First-principles data

trigonal Mn2CdBr6 (P-31m) was studied in r2SCAN+U+rVV10, where its E_f equals -1.19 eV per atom.